{"formula": "Au2InGaTe4", "sg": "P1, triclinic", "xc": "HSE06+D3(BJ)", "remark": "doubtful: it includes the strain energy of another functional's geometry", "energy of mixing from AuGaTe2 and AuInTe2 in the P1 structure [meV/atom]": -13.95}